Calculated properties

| formula | symmetry | case | method | remark | surface energy [J/m2] |
|---|---|---|---|---|---|
| tetragonal PbP (112) | I4mm, No. 107 | - | r2SCAN | perhaps lowered by a distortion | 0.35 |
| orthorhombic MgAlSiP3 (310) | C2221, No. 20 | - | r2SCAN | - | 0.92 |
| rhombohedral ScTaBe7 (10-14) | R-3m, No. 166 | - | r2SCAN | - | 2.58 |
| PtAuTe4 | C2/m | (40-1) surface | r²SCAN+rVV10 | - | 0.51 |
| cubic Fe7Ga4Al20 (100) | Pm-3, No. 200 | spin polarisation off | PBEsol | may be polar | 1.70 |
| hexagonal ScOsGe (10-11) | P-62m, No. 189 | - | r2SCAN | - | 2.04 |
| triclinic ordered K0.5Na0.5SbSe2 (100) | P1, No. 1 | - | r²SCAN+rVV10 | may be polar | 0.22 |
| trigonal GeMoN2S (10-13) | P3m1, No. 156 | - | r2SCAN | may be polar | 1.45 |
| monoclinic YAu8Sc7S16 (100) | Pm, No. 6 | - | r2SCAN | - | 0.39 |
| monoclinic Ag2MgGeS4 (230) | Pc, No. 7 | - | r2SCAN | perhaps lowered by a distortion | 0.41 |
| NbTeI3 | P2/c | (011) surface | r²SCAN+rVV10 | - | 0.17 |
| triclinic ordered Cs2Te1.5Se0.5S (-111) | P1, No. 1 | - | r²SCAN+rVV10 | - | 0.27 |
| orthorhombic YSc2Au6 (310) | Immm, No. 71 | - | r2SCAN | - | 1.10 |
| monoclinic Sc4SnS8 (203) | C2/m, No. 12 | - | r2SCAN | - | 0.39 |
| cubic BeAl3 (311) | Pm-3m, No. 221 | - | PBEsol | - | 1.16 |
| cubic Cr3Ga (210) | Fm-3m, No. 225 | - | r2SCAN | - | 2.01 |
| tetragonal TlSb2O6 (110) | P42/mnm, No. 136 | - | r2SCAN | - | 0.53 |
| Li2CaB3 | Cmcm | (100) surface | r²SCAN+rVV10 | - | 0.88 |
| Sc2GeSiO2 | P-4m2 | (100) surface | r2SCAN | - | 1.08 |
| trigonal AlGe2Si2As (20-21) | P3m1, No. 156 | - | r2SCAN | may be polar | 1.28 |
| hexagonal Cr4CN3 (10-10) | P-6m2, No. 187 | - | r2SCAN | - | 2.44 |
| Ti3ON | R-3 | (10-14) surface | r2SCAN | - | 2.10 |
| Li3MgNiO2F3 | P2/m | (001) surface | r2SCAN | - | 0.59 |
| tetragonal ZnBe31O32 (100) | I-4m2, No. 119 | - | r2SCAN | - | 1.59 |